First-principles data

crystal, system, theory, remark, result
near-interface V_O in a Hf0.5Zr0.5O2/SiO2/Si(001) heterostructure, "2.7 Å into the amorphous Hf0.5Zr0.5O2 from interface 2, the first interface of SiO2 with Hf0.5Zr0.5O2, at a site bonded to 1 Hf + 2 Zr", TASK, one site in one model; one charge is only metastable; includes a wider rearrangement of the stack; not converged with the cell's size; a lower structure may be missing; the same calculation in HSE06 missed its lab check, +2/+1 trap level above the silicon valence band edge 1.29 eV; +2/0 trap level above the silicon valence band edge 1.01 eV
an O vacancy near the interface of HfSiO4 on Si(001), "0.8 Å into the amorphous HfSiO4 from interface 1, the upper (001) face of Si against HfSiO4, at a site bonded to 2 Si", HSE06, one site in one model; one charge is only metastable; a nearby site is lower; a lower state of another sort isn't counted; this method missed its lab check, +1/0 trap level above the silicon valence band edge -0.60 eV; E_CBM(Si) − ε(+1/0) 1.73 eV; Fermi level above the amorphous HfSiO4 VBM at which charge states +1 and 0 have equal formation energy 2.18 eV; conduction band minimum of amorphous HfSiO4 minus the (+1/0) charge transition level 3.72 eV
phosphorus substituting for silicon with added hydrogen close to the interface between Si2N2O and Si(001), 3.5 Å into the Si from interface 1, TASK, one site in one model; one charge is only metastable; includes a wider rearrangement of the stack; an unsure charge correction; the same calculation in HSE06 missed its lab check, +1/0 trap level above the silicon valence band edge 1.21 eV
a Si vacancy near the interface of Si4O5N2 on Si(001), "0.6 Å into the Si from interface 2, at a site bonded to 2 O + 2 Si", TASK, one site in one model; a metastable level in HSE06; a nearby site is lower; a lower state of another sort isn't counted; the defect moves or rebonds away from this site; includes a wider rearrangement of the stack; its rebonding leaves an atom further out short of a bond; the same calculation in HSE06 missed its lab check, -1/-2 trap level above the silicon valence band edge 0.83 eV